Calculated properties

## hydrogenated silicon-rich silicon nitride (SRN, a-SiN:H, H atomic fraction 13%) represented by Si52N56H16, reaction Si-H + HF → Si-F + H2 of one molecule with one Si-H bond, at one 1.49 Å bond picked for a low product, with the attacked Si bonded to 1 H and 3 N, and the leaving H to 1 Si, at the transition state
r²SCAN+rVV10 results
remark: the glass is a bond-switching model
Bader charge on the attacked Si atom: 3.04 e
Bader charge q(H) of the leaving atom: -0.35 e
QTAIM charge of the molecule's F atom: -0.80 e
Bader charge q(H) of the transferred atom: 0.30 e

## organosilicate glass (SiCOH) with one methyl group to three Si (modelled as Si30C10O55H30), reaction Si-O + H2O → Si-OH + H-O of one molecule with one Si-O bond, at one 1.6 Å bond picked as typical, with the attacked Si bonded to 4 O, and the leaving O to 2 Si at an angle of 145° to the bond, at the transition state
r²SCAN+rVV10 results
remark: the glass is a bond-switching model
Bader charge on the attacked Si atom: 3.27 e
Bader charge q(O) of the leaving atom: -1.53 e
QTAIM charge of the molecule's O atom: -1.42 e
Bader charge q(H) of the transferred atom: 0.64 e